Calculated properties

With DFT (r2SCAN), we obtain for the Y-Mg-Au compound YMg₅Au₂ (No. 71) an atomic volume of 21.7 A^3/atom.